Formula  Symmetry  Case  Method  Remark  Result
SrY2S3  P-3m1  P3m1-ordered, unlike-pair fraction 17%  r2SCAN-L  doubtful: a label or description may not fit the structure that was computed  near-Fermi-level density of states (DOS, window half-width ≈ 0.4 eV) 0.345 states/eV per atom
Sc8BiSbTe6  Fmm2  +2% strain applied along the [010] axis  PBEsol  -  near-Fermi-level density of states (DOS, window half-width ≈ 0.4 eV) 0.695 states/eV per atom; energy difference ΔE with respect to the unstrained lattice 1.806 meV atom⁻¹; axial stress under uniaxial loading (tensile positive) 1.068 GPa
PtCo5Al6  Cmmm  -  HSE06  -  near-Fermi-level density of states (DOS, window half-width ≈ 0.4 eV) 0.299 states/eV per atom; spin polarisation in the vicinity of the Fermi level -22.29 %; largest local magnetic moment (spin contribution) 1.405 μB
WNbO4  I41md  on the lattice of WVO4  LDA  -  near-Fermi-level density of states (DOS, window half-width ≈ 0.4 eV) 0.292 states/eV per atom
Ba2InTe4  P21/m  +2% biaxial strain in the (001) plane  PBEsol  -  near-Fermi-level density of states (DOS, window half-width ≈ 0.4 eV) 0.093 states/eV per atom; energy difference ΔE with respect to the unstrained lattice 4.348 meV atom⁻¹; average in-plane normal stress (+ tensile, − compressive) 0.969 GPa
Mn5B2  C2/c  +1% strain applied along the [010] axis  HSE12s  doubtful: the result may owe much to the strain of another method's geometry  near-Fermi-level density of states (DOS, window half-width ≈ 0.4 eV) 0.330 states/eV per atom; spin polarisation in the vicinity of the Fermi level -31.10 %; largest local magnetic moment (spin contribution) 3.422 μB
PtCo3Ga4  R3  ferromagnetic (0001) planes stacked antiferromagnetically  SOGGA  -  near-Fermi-level density of states (DOS, window half-width ≈ 0.4 eV) 0.925 states/eV per atom; largest local magnetic moment (spin contribution) 0.000 μB
TiNbAlC  P-3m1  P-3m1-ordered, unlike-pair fraction 0%  r2SCAN  -  near-Fermi-level density of states (DOS, window half-width ≈ 0.4 eV) 0.327 states/eV per atom